compound	space group	method	cell volume per atom [A^3/atom]
SnMgO3	I4/mcm, tetragonal	SevenNet-0 (machine-learned potential)	12.2
Pt2SSe	P-6m2	r²SCAN+rVV10	17.5
GeSiO4	Cmmm	revPBE	9.1
ordered Ge0.75Si0.25	P-4m2, tetragonal	GGA-PBEsol	22.2